Task: estimate the r2SCAN result for PdAu4Zn5 (P4/mmm).
Answer: reflectance (450 nm) 59 %, reflectance (550 nm) 64 %, reflectance (633 nm) 83 % and reflectance (650 nm) 86 %

Q: What does HSE06 give for tetragonal KSr2BiF8 (I4/mmm, no. 139)?
A: The calculated least direct gap is 7.14 eV, the calculated band gap with spin-orbit coupling is 5.85 eV and the calculated least direct gap with spin-orbit coupling is 5.98 eV.

Q: What does r2SCAN+rVV10 give for cubic Ba6Sn2NF (Fm-3m, no. 225)?
A: The volume is 33.2 Å³/atom.

Q: What does r2SCAN give for tetragonal LaAlSi (I-4m2, no. 119)?
A: The permittivity at 633 nm (ε1) is -0.19 and the permittivity at 633 nm (ε2) is 16.

Task: estimate the r2SCAN result for tetragonal Ca2Ir5InB2 (P4/mbm, no. 127).
Answer: mean Bader charge (Ca) 1.34 e, mean Bader charge (Ir) -0.71 e, mean Bader charge (In) 0.63 e and mean Bader charge (B) 0.13 e

Task: estimate the HSE06 result for Sr2CuO2(CO3) (I4/m).
Answer: calculated least direct gap 3.40 eV

Q: What does r2SCAN give for cubic Ac(BH4)3 (Fm-3c, no. 226)?
A: The distance to the next valence band is 0.00 eV.

Q: What does r2SCAN+rVV10 give for monoclinic CsPuP2S7 (P21/c, no. 14)?
A: The electron mass (along c) is 42 m_e.